DFT results

r²SCAN with half a core hole run on InGaZnO4 in the amorphous phase, O atom (neighbours Ga at 1.88 Å (which has 5 O), Zn at 2.10 Å (5 O), In at 2.14 Å (5 O), In at 2.35 Å (5 O); 2.62 Å from the defect) at an O vacancy (charge 0; the missing O was bonded to 3 In and 1 Zn; nearest metals Zn at 1.6 Å, In at 2.0 Å, In at 2.3 Å, In at 2.5 Å and Zn at 3.0 Å) (remark: such values missed their lab check; a learned potential made the glass) finished: chemical shift of the O K absorption edge onset vs. the same atom with the defect absent = -0.90 eV, O K-edge absorption centroid shift relative to the same atom without the defect = -0.06 eV